Computed values

Q: What does DFT-r2SCAN give for YRhZn2 in Cmcm?
A: The mean Bader charge on yttrium atoms is 1.67 e, the mean Bader charge on rhodium atoms is -1.28 e and the mean Bader charge on zinc atoms is -0.20 e.